Calculated properties

HSE06 run on AsGa, vacancy-assisted diffusion of substitutional Sn on Ga sites, path: the lowest for long-range travel, charge -2 finished: migration energy = 2.17 eV
r²SCAN run on Si₂Ta (space group P6₂22, #180), point defect Taᵢ (remark: this method missed its lab check on diffusion in compounds; a lower path may exist) finished: basal-plane migration energy = 0.98 eV, activation energy for diffusion in the basal plane (formation + migration), stoichiometric crystal at 300 °C = 7.92 eV, migration energy along the c axis = 0.91 eV, activation enthalpy for diffusion parallel to c, ΔHf + ΔHm, at stoichiometry and 300 °C = 7.84 eV
HSE06 on r²SCAN geometries run on N₃Ta₄ (space group I4/mmm, #139), migration of the Ru interstitial, atomically ordered alloy (remark: not checked against measurements; a lower path may be missing; a hybrid on so coarse a k-mesh is unreliable in a metal) finished: migration barrier within the (001) plane = 3.10 eV
r²SCAN run on N₂TaTi (space group I4₁/amd, #141), migration of the Mo interstitial, atomically ordered alloy (remark: not checked against measurements) finished: migration energy along [100] = 1.33 eV, Em (3D) = 1.51 eV, dissolution energy of Mo at the rate-limiting saddle point (reference: bulk molybdenum) = 9.55 eV